compound	system	functional	remark	result
non-crystalline HfO2 with 6.7 surface OH groups per square nanometer	reaction OH* + toluidine → C7H8N* + H2O (toluidine = p-toluidine), supercell area 1.19 nm², p_gas = 10 Pa	transition-state theory on ωB97M-V//r2SCAN+rVV10	r2SCAN+rVV10 missed its lab check on sticking probabilities; one patch of a glass that a learned potential made	log10 of the net rate per site in s⁻¹, ignoring competing reactions (150 °C) -6.3; log10 of the net rate per site in s⁻¹, ignoring competing reactions (250 °C) -2.0; log10 of the net rate per site in s⁻¹, ignoring competing reactions (350 °C) -0.8; log10 of the net rate per site in s⁻¹, ignoring competing reactions (450 °C) -0.4
pristine TiN(100)	reaction [CH3O3S]* + MoO2Cl2 → Cl* + [CH3O3S]MoO2Cl* at a full inhibitor layer of methanesulfonic acid (bound by MeSO3H → CH3SO3* + ½ H2; 5.6 per nm²), supercell area 1.78 nm², p_gas = 10 Pa	transition-state theory on optB88-vdW//r2SCAN+rVV10	not checked against measurements; from a constrained structure, not a true saddle; its electronic state is in doubt; the final products' energy is unknown; with estimated vibrations	log10 of the net rate per site in s⁻¹, ignoring competing reactions (250 °C) -42.5; log10 of the net rate per site in s⁻¹, ignoring competing reactions (400 °C) -33.5; log10 of the net rate per site in s⁻¹, ignoring competing reactions (550 °C) -27.7
bare Ru(0001)	reaction [C4H9O3Si]H* + RuO4 → [C4H9O3Si]RuO3(OH)* at a full inhibitor layer of butyltrihydroxysilane (bound by Si(nBu)(OH)3 → SiC4H11O3* + ½ H2; 5.1 per nm²), less one molecule per cell,, 1.57 nm² cell, gas at 10 Pa	transition-state theory on optB88-vdW//r2SCAN+rVV10	not checked against measurements; from a constrained structure, not a true saddle; other bonds change too; the adsorbed precursor is ionized, so this holds only at about one per cell; the reference layer relaxed to a lower form; the top may be a constrained point on the way into the layer; with estimated vibrations	log10 of the net rate per site in s⁻¹, ignoring competing reactions (150 °C) 4.3; log10 of the net rate per site in s⁻¹, ignoring competing reactions (250 °C) 4.3; log10 of the net rate per site in s⁻¹, ignoring competing reactions (350 °C) 4.2
amorphous SiO2 with 4.1 OH per nm²	reaction O-H* + MoCl5 → O-MoCl4* + HCl at a full inhibitor layer of (dimethylamino)dimethyl(3,3,3-trifluoropropyl)silane (bound by SiMe2(C2H4CF3)(NMe2) + H* → SiC5H10F3* + C2H7N; 2.1 per nm²), less one molecule per cell,, 1.45 nm² cell, gas at 10 Pa	transition-state theory on HSE06-D3(BJ)//r2SCAN+rVV10	not checked against measurements; one patch of a glass that a learned potential made; the slab has a lower form; with estimated vibrations	log10 of the net rate per site in s⁻¹, ignoring competing reactions (250 °C) 0.4; log10 of the net rate per site in s⁻¹, ignoring competing reactions (400 °C) 0.1; log10 of the net rate per site in s⁻¹, ignoring competing reactions (550 °C) 0.0